Calculated properties

Task: estimate the HSE06 hybrid DFT result for the Se$_{O}$ defect in alpha-Al$_{2}$O$_{3}$ in R-3c (charge +1, spin 1/2, about C2 symmetry, nucleus: O with 4 Al at 1.89 to 2.05 Å, 2.72 Å from the atom with the most spin, mean of 2 alike) (remark: this charge is never the stable one).
Answer: ¹⁷O HFC principal value A$_{ii}$ (lowest in magnitude) -20.5 MHz, ¹⁷O A-tensor eigenvalue of intermediate magnitude -20.6 MHz, oxygen-17 hyperfine interaction tensor eigenvalue farthest from zero -59.8 MHz and core-polarization contribution to the ¹⁷O isotropic hyperfine coupling constant 10.5 MHz

Task: estimate the r2SCAN+rVV10 result for a substrate-free HfO$_{2}$ film with a thickness of 3 cation layers, cut parallel to the (001) plane of the polar Pca21 crystal (polarized along c, with OH⁻ and H⁺ bound to the positive and negative surfaces respectively, each at a coverage of 1 per 26 Å²) (remark: not checked against measurements; the bare film is only metastable; sensitive to the arrangement of H).
Answer: ΔIP vs. bare film (bulk VBM reference, mean of both surfaces) -0.56 eV

Q: What does RPBE//rev-vdW-DF2 give for the reaction WOCl4* → WCl4* + O* on Si-terminated tetragonal WSi2(112) precovered with 12.1 O per nm² (1.24 nm² cell) (remark: the barrier may be far too high, as the path may not begin at the reactant's lowest pose; the surface itself rearranges; the layer rearranges into a higher form than its reference, and a lower one may exist; may include a further rebuilding of the surface)?
A: The transition-state energy relative to the gas-phase reactant is 3.10 eV.

Task: estimate the GGA-PBEsol result for a CuInP2S6-type monolayer of CuBiP2S6 in its polar form (the polar form is taken with its dipole pointing up, in an applied vertical field D/ε0, positive upward, atoms held fixed, steps are vacuum above minus below, without the applied field's own drop) (remark: not checked against measurements).
Answer: electrostatic potential step Δφ at -2 V/nm -780.8 mV, electrostatic potential step Δφ at -1 V/nm -253.7 mV, electrostatic potential step Δφ at -0.4 V/nm 62.4 mV, electrostatic potential step Δφ at 0 V/nm 273.2 mV, electrostatic potential step Δφ at 0.4 V/nm 484.0 mV and electrostatic potential step Δφ at 1 V/nm 800.1 mV

Q: What does harmonic transition-state theory on RPBE//rev-vdW-DF2 give for the reaction IrO(MeCp)* → IrO* + (MeCp)* on Ir(100) (remark: an adsorbate's ring lies on the surface, and has nearly left its metal)?
A: The log10 of the forward rate constant in s⁻¹ at 200 °C is 10.4, the log10 of the forward rate constant in s⁻¹ at 300 °C is 10.8 and the log10 of the forward rate constant in s⁻¹ at 400 °C is 11.1.

Task: estimate the rev-vdW-DF2 result for the band of the Si-O stretch of O bonded to Hf and Si (mixed with the Hf-O stretch of O bonded to Hf and Si; one mode per cell) at the reacting site after the step O-Hf(NEtMe)(OH)2* + H2O → O-Hf(OH)3* + HNEtMe (earlier: Hf(NEtMe)4 binds at O-H and loses NEtMe as HNEtMe, then H2O replaces the grafted group's NEtMe with OH, releasing HNEtMe (twice)) on α-cristobalite SiO$_{2}$(101) slab bearing 4.9 single silanols (≡Si-OH) per square nanometer of surface (cell area 1.6 nm²) (remark: such values missed their lab check in r2SCAN+rVV10; the product may have lower forms).
Answer: band position (harmonic approximation) 1016 cm^-1

Task: estimate the r2SCAN on r2SCAN+rVV10 geometries result for an O atom (in HO2; bonded to O, and to 2 In of the surface) of reacted H2O2 (split into HO2 (on In) and H (on O)) on bare bixbyite In2O3(111) (coverage 0.56 per nm²) (remark: other products may be lower).
Answer: ground-state Bader charge of O -0.61 e

Q: What does HISS give for near-interface O vacancy in HfO$_{2}$/Ge(001) (in amorphous HfO$_{2}$, 0.4 Å from interface 1, where the upper (001) face of Ge meets HfO$_{2}$) (remark: one site in one model; one charge is only metastable; the same calculation in HSE06 missed its lab check)?
A: The (0/-2) charge transition level above the Ge VBM is 1.17 eV.